{"formula": "Co₄WTa₅", "sg": "P4/mmm", "case": "P = 3 GPa", "xc": "PET-OMat-S (machine-learned potential)", "atomic volume [Å3/atom]": 14.9}
{"formula": "ordered Cs₀.₅Rb₁.₅CuSn", "sg": "Pm", "case": "under biaxial strain of +1% in the (010) plane", "xc": "PET-OMat-S (machine-learned potential)", "atomic volume [Å3/atom]": 41.9}
{"formula": "Bi₂SeO₆", "sg": "Ccce", "xc": "DFT-PBEsol", "remark": "doubtful", "directionally averaged hole effective mass (harmonic mean) [m₀]": 1.536}
{"formula": "Zn₃Ni₂Hf₂", "sg": "C2/m", "xc": "DFT-PBEsol", "atomic volume [Å3/atom]": 14.6}
{"formula": "ordered Ba₃Mo₀.₅W₁.₅O₉", "sg": "R3", "xc": "DFT-r2SCAN", "unit cell dimension a [Å]": 10.16, "lattice constant c [Å]": 13.98, "theoretical density [g/cm^3]": 7.015, "mean nearest-neighbour (NN) spacing [Å]": 2.086}
{"formula": "CrMnNb₄B₄", "sg": "P4/m", "xc": "DFT-r2SCAN", "density of states within about 0.2 eV of the Fermi energy [states/eV per atom]": 0.334, "VRH shear modulus G [GPa]": 202.4, "E_Hill [GPa]": 487.5, "elastic stiffness coefficient c11 [GPa]": 523.0, "elastic stiffness coefficient c12 [GPa]": 134.2, "elastic stiffness coefficient c13 [GPa]": 163.9}
{"formula": "C15 Fe₂Zr", "lab value": "formation enthalpy = -75 kJ/mol", "xc": "DFT-r2SCAN", "formation enthalpy [eV/atom]": -0.20}
{"formula": "CrSn₂Te₂F₂", "sg": "P-4m2", "xc": "DFT-HSE06", "remark": "not the ground state", "total magnetic moment per atom [μ_B/atom]": 0.00}
{"formula": "Tl2O2ClBr", "sg": "Pmm2", "xc": "rev-vdW-DF2", "formation enthalpy [eV/atom]": -0.79}
{"formula": "BiNbTi₂Zr₄", "sg": "Amm2", "xc": "vdW-DF", "remark": "doubtful: it includes the strain energy of another functional's geometry", "formation enthalpy [eV/atom]": 0.01}
{"formula": "AcRuCoO6", "sg": "P312", "xc": "vdW-DF2", "total magnetic moment per atom [μ_B/atom]": 0.22}
{"formula": "NbCs₃O₄", "sg": "Imm2", "case": "under biaxial strain of -0.75% in the (001) plane", "xc": "vdW-DF", "atomic volume [Å3/atom]": 27.3}